First-principles data

Bi2O2BrI, neutral I-on-Br antisite in a sheet, 24-atom cell, from the pure elements by GGA-PBEsol -> energy of formation 0.4 eV
tetragonal ZrRhAl5 (space group P4/mmm), neutral vacancy on the rhodium sublattice (VRh), 28-atom cell, from the pure elements by DFT-LDA (remark: doubtful: it includes the strain energy of another functional's geometry) -> energy of formation 3.5 eV
tetragonal TiWRu3Co3 (space group P4mm), neutral titanium on the cobalt site (TiCo) (next to 6 Co, 2 Ru, 2 Ti and 2 W), 32-atom cell, from the pure elements by optPBE-vdW (remark: doubtful: it includes the strain energy of another functional's geometry) -> energy of formation 0.3 eV
orthorhombic Fe3Pd13 (space group Amm2), neutral vacancy on the palladium sublattice (VPd) (site 5 of 7), 32-atom cell, Pd-rich by GGA-PBEsol -> energy of formation 1.7 eV
monoclinic La3Pt2Si4 (space group C2/m), neutral vacancy on the lanthanum sublattice (VLa) (site 2 of 2), 27-atom cell, from the pure elements by GGA-PBEsol -> energy of formation 4.8 eV
tetragonal Sr2AuAg3Al4 (space group P-4m2), neutral silver on the aluminum site (AgAl) (site 2 of 3), 30-atom cell, from the pure elements by HSE06 hybrid DFT (remark: doubtful: it includes the strain energy of another functional's geometry) -> energy of formation 0.4 eV
tetragonal Cs2ThBr5I (space group I4mm), neutral vacancy on the bromine sublattice (VBr) (3-fold site), 36-atom cell, from the pure elements by DFT-LDA (remark: doubtful: it includes the strain energy of another functional's geometry) -> energy of formation 4.1 eV
rhombohedral ordered Cd0.4Zn0.6Te (space group R3m), neutral cadmium on the tellurium site (CdTe) (site 3 of 5), 40-atom cell, from the pure elements by HSE06 hybrid DFT (remark: doubtful: it includes the strain energy of another functional's geometry) -> energy of formation 3.5 eV